First-principles data

RuGa$_2$Al$_6$ (P31m) by DFT-PBEsol => density of states N(E) averaged over approximately E$_F$ ± 0.4 eV 0.292 states/eV per atom